Computed values

GGA-PBE predicts that baddeleyite (ZrO2) (-1% isotropic strain within the (010) plane) has a strain energy Es of 2.079 meV/atom and an average in-plane stress (tensile positive) of -2.443 GPa. CHGNet 0.3.0 (machine-learned potential) gives tantalum manganese sulfide (Ta4MnS8) (#194) (+1.2% isotropic strain within the (0001) plane) a strain energy Es of 2.386 meV/atom and an average in-plane stress (tensile positive) of 1.751 GPa. MACE-MPA-0 (machine-learned potential) gives SnSiC2 (#156) (-2.4% isotropic strain within the (0001) plane) a strain energy Es of 17.20 meV/atom and an average in-plane stress (tensile positive) of -8.829 GPa. PET-MAD-S 1.6 (machine-learned potential) predicts that Nb2O2F3 (#15) (+1% isotropic strain within the (001) plane) has a strain energy Es of 1.065 meV/atom and an average in-plane stress (tensile positive) of 1.360 GPa. MACE-MPA-0 (machine-learned potential) gives ZrAu4 (Pnma) (+2.25% shear strain between [100] and [010]) a strain energy Es of 0.939 meV/atom and a stress in shear of 0.724 GPa. r2SCAN+rVV10 predicts that WMoSe4 (P-6m2) (+3.6% biaxial strain in the (0001) plane) has a strain energy Es of 36.93 meV/atom and an average in-plane stress (tensile positive) of 7.512 GPa. SevenNet-l3i5+D3(BJ) (machine-learned potential) gives tantalum niobium oxide (TaNbO5) (#25) (-1% isotropic strain within the (001) plane) a strain energy Es of 2.471 meV/atom and an average in-plane stress (tensile positive) of -3.106 GPa. PET-MAD-S 1.6 (machine-learned potential) gives a 2D sheet of nickel platinum oxide (NiPtO4) (isotropic in-plane strain of +1%) a strain energy Es of 2.304 meV/atom and a mean in-plane 2D stress (positive = tensile) of 1.451 N/m. LAK gives In3GaPAs3 (#25) (under uniaxial strain of +0.75% in the [100] direction) a strain energy Es of 0.396 meV/atom and a uniaxial stress (+ tensile, − compressive) of 0.673 GPa. PBE+D3(BJ) gives Ga4TeSe3 (P3m1) (-2.25% uniaxial strain along [1-100], other dimensions held) a strain energy Es of 4.087 meV/atom and a uniaxial stress (+ tensile, − compressive) of -2.095 GPa. PET-MAD-S 1.6 (machine-learned potential) predicts that the Ag-Cu-Ni-Sn compound AgCuNiSn (#216) (+1.5% (001) biaxial strain, out-of-plane dimension fixed) has a strain energy Es of 5.376 meV/atom and an average in-plane stress (tensile positive) of 3.726 GPa. GGA-PBEsol predicts that LaH2F (#191) (under uniaxial strain of +0.8% in the [11-20] direction) has a strain energy Es of 0.244 meV/atom and a uniaxial stress (+ tensile, − compressive) of 0.783 GPa. GGA-PBE gives Ge2Sn (#156) (-2.25% (0001) biaxial strain, out-of-plane dimension fixed) (remark: doubtful) a strain energy Es of 11.34 meV/atom. Stillinger-Weber (force field) gives cadmium mercury sulfide (CdHgS2) (#156) (-3.6% isotropic strain within the (10-10) plane) a strain energy Es of 25.56 meV/atom and an average in-plane stress (tensile positive) of -4.686 GPa. DFT-LDA gives lead tin sulfide (Pb3SnS4) (#123) (+1.6% isotropic strain within the (110) plane) a strain energy Es of 6.164 meV/atom and an average in-plane stress (tensile positive) of 2.429 GPa. PET-OMat-S+D3(BJ) (machine-learned potential) gives magnesium zinc oxide (MgZn3O4) (#121) (+3% (100) biaxial strain, out-of-plane dimension fixed) a strain energy Es of 17.64 meV/atom and an average in-plane stress (tensile positive) of 7.329 GPa.